Relaxed structures from a DFT study of AlH(CH3)2 adsorbed on Al-terminated Al3Ta(110) precovered with 7.2 Br per nm²

They can include metastable forms and reference structures, such as a clean host or a free molecule. Learned potentials proposed many of the starting structures, and made any amorphous part.

A slab (Al67Br10C2H7Ta18), relaxed in rev-vdW-DF2 with the first 48 atoms held:
104
Lattice="10.8783 0 0 -2.7196 12.8247 0 0 0 27.5" pbc="T T F"
Al 1.36 2.138 6
Al 4.079 2.138 6
Al 6.799 2.138 6
Al 9.518 2.138 6
Al -1.36 6.412 6
Al 1.36 6.412 6
Al 4.079 6.412 6
Al 6.799 6.412 6
Al -1.36 10.687 6
Al 1.36 10.687 6
Al 4.079 10.687 6
Al 6.799 10.687 6
Al 0 0 7.36
Ta 2.72 0 7.36
Al 5.439 0 7.36
Ta 8.159 0 7.36
Ta 0 4.275 7.36
Al 2.72 4.275 7.36
Ta 5.439 4.275 7.36
Al 8.159 4.275 7.36
Al 0 8.55 7.36
Ta 2.72 8.55 7.36
Al 5.439 8.55 7.36
Ta 8.159 8.55 7.36
Al 1.36 2.138 8.72
Al 4.079 2.138 8.72
Al 6.799 2.138 8.72
Al 9.518 2.138 8.72
Al -1.36 6.412 8.72
Al 1.36 6.412 8.72
Al 4.079 6.412 8.72
Al 6.799 6.412 8.72
Al -1.36 10.687 8.72
Al 1.36 10.687 8.72
Al 4.079 10.687 8.72
Al 6.799 10.687 8.72
Ta 0 0 10.079
Al 2.72 0 10.079
Ta 5.439 0 10.079
Al 8.159 0 10.079
Al 0 4.275 10.079
Ta 2.72 4.275 10.079
Al 5.439 4.275 10.079
Ta 8.159 4.275 10.079
Ta 0 8.55 10.079
Al 2.72 8.55 10.079
Ta 5.439 8.55 10.079
Al 8.159 8.55 10.079
Al 1.355 2.128 11.447
Al 9.529 2.14 11.428
Al 4.068 2.152 11.427
Al 6.811 2.15 11.423
Al 1.346 6.387 11.397
Al 4.084 6.413 11.401
Al 6.818 6.454 11.43
Al -1.364 10.694 11.393
Al 6.777 10.695 11.412
Al -1.358 6.439 11.585
Al 1.358 10.65 11.585
Al 4.067 10.652 11.577
Ta 5.447 4.294 12.704
Ta 2.685 8.419 12.721
Ta 2.73 0.031 12.774
Ta 8.157 0.041 12.774
Ta 0.009 4.22 12.785
Ta 8.117 8.636 12.799
Al 0.013 0.019 12.929
Al 5.443 0.021 12.885
Al 8.149 4.282 12.874
Al -0.012 8.6 12.91
Al 5.401 8.563 12.944
Al 2.726 4.247 12.95
Al 4.124 2.198 14.137
Al 6.653 6.329 14.114
Al 1.263 6.403 14.069
Al 3.986 6.389 14.098
Al -1.339 10.738 14.077
Al 6.778 10.73 14.085
Al 1.408 2.114 14.249
Al 9.515 2.059 14.178
Al 6.791 2.225 14.151
Al -0.979 4.999 15.031
Br 2.74 9.835 15.047
Al 1.043 11.874 15.008
Al 4.42 11.898 15.023
Br 8.596 7.331 15.313
Br -0.081 1.416 16.248
Br 3.187 2.871 16.299
Br 5.185 6.666 16.265
Br 7.514 3.036 16.355
Br -0.577 10.683 16.522
Br 6.022 10.743 16.545
H 9.843 4.801 16.677
Br 1.31 6.791 16.708
Br 2.725 12.734 16.726
Al -0.319 5.547 18.098
H -1.619 7.786 18.33
H 1.256 3.528 18.433
H 8.205 6.398 18.679
C 9.226 6.794 18.804
C 0.571 4.109 19.066
H -0.172 3.412 19.486
H 1.154 4.518 19.908
H 9.39 6.936 19.885

A slab (Al67Br10C2H7Ta18), relaxed in rev-vdW-DF2 with the first 48 atoms held:
104
Lattice="10.8783 0 0 -2.7196 12.8247 0 0 0 27.5" pbc="T T F"
Al 1.36 2.138 6
Al 4.079 2.138 6
Al 6.799 2.138 6
Al 9.518 2.138 6
Al -1.36 6.412 6
Al 1.36 6.412 6
Al 4.079 6.412 6
Al 6.799 6.412 6
Al -1.36 10.687 6
Al 1.36 10.687 6
Al 4.079 10.687 6
Al 6.799 10.687 6
Al 0 0 7.36
Ta 2.72 0 7.36
Al 5.439 0 7.36
Ta 8.159 0 7.36
Ta 0 4.275 7.36
Al 2.72 4.275 7.36
Ta 5.439 4.275 7.36
Al 8.159 4.275 7.36
Al 0 8.55 7.36
Ta 2.72 8.55 7.36
Al 5.439 8.55 7.36
Ta 8.159 8.55 7.36
Al 1.36 2.138 8.72
Al 4.079 2.138 8.72
Al 6.799 2.138 8.72
Al 9.518 2.138 8.72
Al -1.36 6.412 8.72
Al 1.36 6.412 8.72
Al 4.079 6.412 8.72
Al 6.799 6.412 8.72
Al -1.36 10.687 8.72
Al 1.36 10.687 8.72
Al 4.079 10.687 8.72
Al 6.799 10.687 8.72
Ta 0 0 10.079
Al 2.72 0 10.079
Ta 5.439 0 10.079
Al 8.159 0 10.079
Al 0 4.275 10.079
Ta 2.72 4.275 10.079
Al 5.439 4.275 10.079
Ta 8.159 4.275 10.079
Ta 0 8.55 10.079
Al 2.72 8.55 10.079
Ta 5.439 8.55 10.079
Al 8.159 8.55 10.079
Al 4.065 2.137 11.405
Al 6.804 2.152 11.419
Al 9.55 2.171 11.423
Al -1.366 6.44 11.406
Al 1.341 6.4 11.367
Al 4.06 6.388 11.379
Al 6.781 6.434 11.437
Al -1.344 10.683 11.411
Al 6.783 10.684 11.391
Al 1.355 2.167 11.579
Al 1.368 10.64 11.594
Al 4.077 10.647 11.589
Ta 8.167 0.046 12.746
Ta 5.409 4.286 12.71
Ta -0.038 4.354 12.747
Ta 2.715 8.415 12.677
Ta 2.735 0.013 12.861
Al 5.453 0.042 12.879
Al 2.697 4.273 12.861
Al 0.006 0.08 12.962
Al 8.122 4.281 12.957
Al 0.009 8.548 12.952
Al 5.414 8.527 12.989
Ta 8.129 8.552 13.025
Al 4.051 6.368 14.049
Al 6.72 10.799 14.045
Al 9.336 2.113 14.083
Al 4.075 2.242 14.084
Al 6.717 2.259 14.14
Al -1.338 6.327 14.084
Al 1.373 6.431 14.05
Al -1.328 10.72 14.083
Al 6.715 6.271 14.18
H 8.205 9.014 14.846
Al 1.189 11.624 14.921
Br 2.889 9.75 14.998
Al 4.403 11.993 14.995
Al 1.776 1.022 15.161
Br 0.291 3.215 15.245
H 6.304 5.163 16.102
Al 7.902 7.739 16.125
Br 2.676 6.151 16.233
Br -0.271 10.148 16.327
Br 7.79 2.578 16.36
C 6.508 6.202 16.416
Br 3.435 2.561 16.451
Br 5.959 10.834 16.487
Br -0.973 6.376 16.593
H 5.551 6.659 16.711
Br 2.714 12.556 16.748
Br 0.597 0.276 17.028
H 7.102 6.042 17.336
C 7.778 8.673 17.855
H 8.171 9.696 17.886
H 6.742 8.689 18.223
H 8.374 8.064 18.556

A slab (Al67Br10C2H7Ta18), relaxed in rev-vdW-DF2 with the first 48 atoms held:
104
Lattice="10.8783 0 0 -2.7196 12.8247 0 0 0 27.5" pbc="T T F"
Al 1.36 2.138 6
Al 4.079 2.138 6
Al 6.799 2.138 6
Al 9.518 2.138 6
Al -1.36 6.412 6
Al 1.36 6.412 6
Al 4.079 6.412 6
Al 6.799 6.412 6
Al -1.36 10.687 6
Al 1.36 10.687 6
Al 4.079 10.687 6
Al 6.799 10.687 6
Al 0 0 7.36
Ta 2.72 0 7.36
Al 5.439 0 7.36
Ta 8.159 0 7.36
Ta 0 4.275 7.36
Al 2.72 4.275 7.36
Ta 5.439 4.275 7.36
Al 8.159 4.275 7.36
Al 0 8.55 7.36
Ta 2.72 8.55 7.36
Al 5.439 8.55 7.36
Ta 8.159 8.55 7.36
Al 1.36 2.138 8.72
Al 4.079 2.138 8.72
Al 6.799 2.138 8.72
Al 9.518 2.138 8.72
Al -1.36 6.412 8.72
Al 1.36 6.412 8.72
Al 4.079 6.412 8.72
Al 6.799 6.412 8.72
Al -1.36 10.687 8.72
Al 1.36 10.687 8.72
Al 4.079 10.687 8.72
Al 6.799 10.687 8.72
Ta 0 0 10.079
Al 2.72 0 10.079
Ta 5.439 0 10.079
Al 8.159 0 10.079
Al 0 4.275 10.079
Ta 2.72 4.275 10.079
Al 5.439 4.275 10.079
Ta 8.159 4.275 10.079
Ta 0 8.55 10.079
Al 2.72 8.55 10.079
Ta 5.439 8.55 10.079
Al 8.159 8.55 10.079
Al 4.075 2.145 11.435
Al 6.81 2.149 11.418
Al 9.528 2.143 11.417
Al 1.335 6.392 11.428
Al 4.067 6.419 11.4
Al 6.808 6.448 11.423
Al -1.368 10.681 11.403
Al 1.378 10.66 11.441
Al 6.772 10.694 11.407
Al 1.355 2.119 11.451
Al 9.51 6.43 11.581
Al 4.067 10.673 11.592
Ta 2.743 -0.001 12.734
Ta 5.439 4.288 12.708
Ta 8.174 0.057 12.771
Ta -0.004 4.213 12.801
Al 8.145 4.296 12.839
Ta 2.644 8.468 12.775
Ta 8.084 8.616 12.778
Al 5.386 8.535 12.91
Al -0.046 8.58 12.917
Al -2.687 12.82 12.932
Al 5.451 0.014 12.977
Al 2.718 4.212 12.984
Al 9.555 2.028 14.133
Al 6.808 2.248 14.136
Al 6.653 6.339 14.108
Al 1.224 6.352 14.126
Al 3.965 6.358 14.095
Al -1.439 10.722 14.119
Al 6.744 10.712 14.072
Al 1.225 10.786 14.133
Al 4.139 2.144 14.166
Al 1.431 2.074 14.259
Al 9.777 4.769 15.126
Al 4.636 12.135 15.18
Br 8.593 7.306 15.298
Br 3.107 9.739 15.266
Br 5.175 6.7 16.235
Br -0.081 1.423 16.258
Br 3.229 2.759 16.334
Br 7.747 3.502 16.277
Br -0.355 10.464 16.304
Br 6.307 10.755 16.535
H -0.682 4.807 16.729
Br 1.424 6.875 16.662
Br 6.081 0.243 16.881
Al -0.115 5.622 18.139
H -1.549 7.787 18.27
H 1.575 3.719 18.566
H 8.358 6.356 18.68
C 9.354 6.817 18.789
C 0.866 4.294 19.177
H 0.168 3.58 19.645
H -1.377 7.017 19.862
H 1.434 4.778 19.988

A slab (Al67Br10C2H7Ta18), relaxed in rev-vdW-DF2 with the first 48 atoms held:
104
Lattice="10.8783 0 0 -2.7196 12.8247 0 0 0 27.5" pbc="T T F"
Al 1.36 2.138 6
Al 4.079 2.138 6
Al 6.799 2.138 6
Al 9.518 2.138 6
Al -1.36 6.412 6
Al 1.36 6.412 6
Al 4.079 6.412 6
Al 6.799 6.412 6
Al -1.36 10.687 6
Al 1.36 10.687 6
Al 4.079 10.687 6
Al 6.799 10.687 6
Al 0 0 7.36
Ta 2.72 0 7.36
Al 5.439 0 7.36
Ta 8.159 0 7.36
Ta 0 4.275 7.36
Al 2.72 4.275 7.36
Ta 5.439 4.275 7.36
Al 8.159 4.275 7.36
Al 0 8.55 7.36
Ta 2.72 8.55 7.36
Al 5.439 8.55 7.36
Ta 8.159 8.55 7.36
Al 1.36 2.138 8.72
Al 4.079 2.138 8.72
Al 6.799 2.138 8.72
Al 9.518 2.138 8.72
Al -1.36 6.412 8.72
Al 1.36 6.412 8.72
Al 4.079 6.412 8.72
Al 6.799 6.412 8.72
Al -1.36 10.687 8.72
Al 1.36 10.687 8.72
Al 4.079 10.687 8.72
Al 6.799 10.687 8.72
Ta 0 0 10.079
Al 2.72 0 10.079
Ta 5.439 0 10.079
Al 8.159 0 10.079
Al 0 4.275 10.079
Ta 2.72 4.275 10.079
Al 5.439 4.275 10.079
Ta 8.159 4.275 10.079
Ta 0 8.55 10.079
Al 2.72 8.55 10.079
Ta 5.439 8.55 10.079
Al 8.159 8.55 10.079
Al 4.063 2.15 11.426
Al 6.8 2.14 11.432
Al 9.528 2.127 11.427
Al 1.36 6.397 11.391
Al 4.098 6.42 11.414
Al 6.828 6.44 11.425
Al -1.357 10.695 11.392
Al 6.781 10.683 11.421
Al 1.356 2.131 11.452
Al 4.045 10.662 11.455
Al -1.356 6.425 11.584
Al 1.358 10.672 11.606
Ta 8.145 0.013 12.726
Ta 5.444 4.285 12.698
Ta 2.713 0.047 12.778
Ta 0.007 4.221 12.769
Ta 2.721 8.463 12.777
Ta 8.149 8.614 12.776
Al -0.002 0.005 12.942
Al 2.726 4.249 12.927
Al 8.138 4.246 12.894
Al -0.003 8.552 12.882
Al 5.435 0.02 12.983
Al 5.435 8.569 12.968
Al 4.12 2.208 14.134
Al 6.665 6.32 14.101
Al 1.277 6.361 14.07
Al 3.994 6.368 14.109
Al -1.29 10.718 14.064
Al 6.884 10.71 14.128
Al 9.481 2.034 14.169
Al 6.784 2.173 14.199
Al 4.229 10.825 14.174
Al 1.376 2.134 14.269
Al -0.995 5.034 15
Al 0.834 12.127 15.185
Br 8.584 7.341 15.308
Br 2.382 9.703 15.254
Br -0.17 1.397 16.243
Br 3.003 3.041 16.191
Br 5.174 6.597 16.269
Br 5.787 10.536 16.319
Br 7.358 2.927 16.423
Br -0.875 10.712 16.52
H 9.721 4.733 16.625
Br 1.222 6.685 16.709
Br 4.921 0.001 16.921
Al -0.462 5.444 18.075
H 9.193 7.723 18.339
H 1.136 3.442 18.441
H 8.069 6.365 18.569
C 9.096 6.714 18.765
C 0.418 4.007 19.052
H -0.329 3.295 19.437
H 0.96 4.418 19.919
H 9.208 6.8 19.858

A slab (Al67Br10C2H7Ta18), relaxed in rev-vdW-DF2 with the first 48 atoms held:
104
Lattice="10.8783 0 0 -2.7196 12.8247 0 0 0 27.5" pbc="T T F"
Al 1.36 2.138 6
Al 4.079 2.138 6
Al 6.799 2.138 6
Al 9.518 2.138 6
Al -1.36 6.412 6
Al 1.36 6.412 6
Al 4.079 6.412 6
Al 6.799 6.412 6
Al -1.36 10.687 6
Al 1.36 10.687 6
Al 4.079 10.687 6
Al 6.799 10.687 6
Al 0 0 7.36
Ta 2.72 0 7.36
Al 5.439 0 7.36
Ta 8.159 0 7.36
Ta 0 4.275 7.36
Al 2.72 4.275 7.36
Ta 5.439 4.275 7.36
Al 8.159 4.275 7.36
Al 0 8.55 7.36
Ta 2.72 8.55 7.36
Al 5.439 8.55 7.36
Ta 8.159 8.55 7.36
Al 1.36 2.138 8.72
Al 4.079 2.138 8.72
Al 6.799 2.138 8.72
Al 9.518 2.138 8.72
Al -1.36 6.412 8.72
Al 1.36 6.412 8.72
Al 4.079 6.412 8.72
Al 6.799 6.412 8.72
Al -1.36 10.687 8.72
Al 1.36 10.687 8.72
Al 4.079 10.687 8.72
Al 6.799 10.687 8.72
Ta 0 0 10.079
Al 2.72 0 10.079
Ta 5.439 0 10.079
Al 8.159 0 10.079
Al 0 4.275 10.079
Ta 2.72 4.275 10.079
Al 5.439 4.275 10.079
Ta 8.159 4.275 10.079
Ta 0 8.55 10.079
Al 2.72 8.55 10.079
Ta 5.439 8.55 10.079
Al 8.159 8.55 10.079
Al 4.072 2.13 11.4
Al 6.807 2.149 11.419
Al 9.547 2.17 11.435
Al 1.332 6.405 11.38
Al 4.042 6.394 11.38
Al 6.773 6.43 11.434
Al 9.504 6.428 11.404
Al -1.343 10.675 11.428
Al 1.39 10.661 11.438
Al 6.78 10.69 11.396
Al 1.357 2.149 11.576
Al 4.078 10.669 11.612
Ta -0.035 4.343 12.741
Ta 5.405 4.283 12.71
Ta 2.672 8.46 12.73
Ta 8.173 0.062 12.764
Ta 0.028 12.805 12.796
Al 5.457 0.011 12.947
Al 2.7 4.249 12.857
Al 8.123 4.287 12.945
Al 0.017 0.078 12.963
Al -0.023 8.533 12.967
Al 5.404 8.507 12.962
Ta 8.112 8.538 13.009
Al 4.045 6.334 14.049
Al 6.707 10.796 14.046
Al 9.353 2.122 14.121
Al 4.077 2.188 14.07
Al 6.709 2.253 14.129
Al -1.335 6.314 14.087
Al 1.368 6.404 14.061
Al -1.388 10.747 14.123
Al 1.294 10.739 14.11
Al 6.708 6.292 14.185
H 8.183 8.979 14.84
Al 4.497 12.123 15.131
Al 1.938 0.841 15.207
Br 0.39 3.139 15.206
Br 3.164 9.622 15.203
H 6.223 5.27 16.129
Br 2.694 6.069 16.224
Al 7.954 7.75 16.173
Br -0.144 10.065 16.187
Br 7.907 2.766 16.267
C 6.48 6.3 16.436
Br 3.536 2.446 16.457
Br 6.182 10.81 16.458
Br -0.996 6.273 16.586
H 5.543 6.813 16.703
Br 3.115 12.637 16.924
Br 0.732 0.207 17.082
H 7.036 6.109 17.376
C 7.938 8.675 17.912
H 8.384 9.677 17.927
H 6.918 8.745 18.317
H 8.529 8.035 18.588

A slab (Al67Br10C2H7Ta18), relaxed in rev-vdW-DF2 with the first 48 atoms held:
104
Lattice="10.8783 0 0 -2.7196 12.8247 0 0 0 27.5" pbc="T T F"
Al 1.36 2.138 6
Al 4.079 2.138 6
Al 6.799 2.138 6
Al 9.518 2.138 6
Al -1.36 6.412 6
Al 1.36 6.412 6
Al 4.079 6.412 6
Al 6.799 6.412 6
Al -1.36 10.687 6
Al 1.36 10.687 6
Al 4.079 10.687 6
Al 6.799 10.687 6
Al 0 0 7.36
Ta 2.72 0 7.36
Al 5.439 0 7.36
Ta 8.159 0 7.36
Ta 0 4.275 7.36
Al 2.72 4.275 7.36
Ta 5.439 4.275 7.36
Al 8.159 4.275 7.36
Al 0 8.55 7.36
Ta 2.72 8.55 7.36
Al 5.439 8.55 7.36
Ta 8.159 8.55 7.36
Al 1.36 2.138 8.72
Al 4.079 2.138 8.72
Al 6.799 2.138 8.72
Al 9.518 2.138 8.72
Al -1.36 6.412 8.72
Al 1.36 6.412 8.72
Al 4.079 6.412 8.72
Al 6.799 6.412 8.72
Al -1.36 10.687 8.72
Al 1.36 10.687 8.72
Al 4.079 10.687 8.72
Al 6.799 10.687 8.72
Ta 0 0 10.079
Al 2.72 0 10.079
Ta 5.439 0 10.079
Al 8.159 0 10.079
Al 0 4.275 10.079
Ta 2.72 4.275 10.079
Al 5.439 4.275 10.079
Ta 8.159 4.275 10.079
Ta 0 8.55 10.079
Al 2.72 8.55 10.079
Ta 5.439 8.55 10.079
Al 8.159 8.55 10.079
Al 1.35 2.143 11.449
Al 9.532 2.141 11.431
Al 4.07 2.157 11.419
Al 6.814 2.16 11.442
Al 1.373 6.386 11.401
Al 4.082 6.402 11.43
Al 6.787 6.441 11.417
Al 9.514 6.421 11.448
Al -1.351 10.697 11.412
Al 6.789 10.699 11.414
Al 1.356 10.646 11.592
Al 4.077 10.655 11.576
Ta -0.002 4.269 12.736
Ta 5.439 4.306 12.718
Ta 2.726 8.426 12.697
Ta 8.154 8.585 12.743
Ta 2.723 0.046 12.752
Ta 8.158 0.037 12.76
Al 5.444 0.013 12.885
Al 2.716 4.295 12.94
Al 5.431 8.563 12.938
Al 0.001 0.04 12.968
Al 8.165 4.299 13.001
Al -0.004 8.546 12.983
Al 4.107 2.196 14.112
Al 1.313 6.405 14.102
Al 6.834 6.431 14.114
Al -1.358 10.716 14.089
Al 6.794 10.7 14.092
Al 6.793 2.21 14.174
Al 9.492 2.16 14.18
Al 9.5 6.419 14.218
Al 1.382 2.161 14.257
Al 4.08 6.415 14.266
Br 2.711 9.833 15.015
Al 1.018 11.927 15.03
Al 4.422 11.904 15.038
Br -0.121 1.563 16.233
Br 5.729 6.837 16.238
Br 3.212 2.665 16.303
Br 2.305 6.16 16.282
Br 7.383 2.834 16.394
Br -0.596 10.831 16.506
Br 6.01 10.757 16.515
Br 9.513 5.937 16.588
Br 2.717 12.663 16.741
H 8.21 8.854 17.398
H 0.586 8.421 18.129
Al 8.937 7.815 18.403
C -0.095 8.227 18.973
H 6.904 6.312 19.067
C 7.791 6.719 19.575
H 0.336 7.399 19.56
H -0.071 9.123 19.618
H 8.346 5.871 20.008
H 7.427 7.327 20.421

A slab (Al66Br10Ta18), relaxed in rev-vdW-DF2 with the first 48 atoms held:
94
Lattice="10.8783 0 0 -2.7196 12.8247 0 0 0 27.5" pbc="T T F"
Al 1.36 2.138 6
Al 4.079 2.138 6
Al 6.799 2.138 6
Al 9.518 2.138 6
Al -1.36 6.412 6
Al 1.36 6.412 6
Al 4.079 6.412 6
Al 6.799 6.412 6
Al -1.36 10.687 6
Al 1.36 10.687 6
Al 4.079 10.687 6
Al 6.799 10.687 6
Al 0 0 7.36
Ta 2.72 0 7.36
Al 5.439 0 7.36
Ta 8.159 0 7.36
Ta 0 4.275 7.36
Al 2.72 4.275 7.36
Ta 5.439 4.275 7.36
Al 8.159 4.275 7.36
Al 0 8.55 7.36
Ta 2.72 8.55 7.36
Al 5.439 8.55 7.36
Ta 8.159 8.55 7.36
Al 1.36 2.138 8.72
Al 4.079 2.138 8.72
Al 6.799 2.138 8.72
Al 9.518 2.138 8.72
Al -1.36 6.412 8.72
Al 1.36 6.412 8.72
Al 4.079 6.412 8.72
Al 6.799 6.412 8.72
Al -1.36 10.687 8.72
Al 1.36 10.687 8.72
Al 4.079 10.687 8.72
Al 6.799 10.687 8.72
Ta 0 0 10.079
Al 2.72 0 10.079
Ta 5.439 0 10.079
Al 8.159 0 10.079
Al 0 4.275 10.079
Ta 2.72 4.275 10.079
Al 5.439 4.275 10.079
Ta 8.159 4.275 10.079
Ta 0 8.55 10.079
Al 2.72 8.55 10.079
Ta 5.439 8.55 10.079
Al 8.159 8.55 10.079
Al 6.805 2.146 11.395
Al 9.531 2.138 11.429
Al 4.074 2.151 11.434
Al 1.343 6.388 11.397
Al 4.086 6.41 11.405
Al -1.364 10.7 11.39
Al 6.774 10.697 11.404
Al 1.36 2.134 11.451
Al 6.82 6.458 11.453
Al -1.359 6.44 11.596
Al 4.064 10.645 11.572
Al 1.354 10.651 11.579
Ta 5.47 4.294 12.738
Ta 2.684 8.42 12.721
Ta 2.728 0.04 12.771
Ta 8.143 0.019 12.766
Ta 0.008 4.22 12.783
Ta 8.117 8.658 12.789
Al 0.004 0.037 12.924
Al 5.435 0.006 12.862
Al 8.182 4.303 12.941
Al -0.015 8.592 12.907
Al 5.401 8.551 12.94
Al 2.728 4.255 12.951
Al 6.803 2.179 14.02
Al 1.265 6.397 14.061
Al 3.986 6.405 14.114
Al 6.781 10.734 14.077
Al -1.331 10.752 14.064
Al 9.497 2.093 14.15
Al 4.135 2.188 14.151
Al 6.652 6.324 14.179
Al 1.388 2.126 14.264
Al 4.39 11.839 15.004
Al 1.029 11.909 15.011
Br 2.709 9.824 15.067
Al -0.824 4.92 15.194
Br 8.517 7.436 15.265
Br -0.163 1.315 16.21
Br 3.072 2.833 16.281
Br 5.103 6.667 16.302
Br -0.567 10.706 16.517
Br 6.002 10.697 16.521
Br 0.841 6.259 16.556
Br 2.768 12.789 16.707
Br 8.534 4.195 16.824
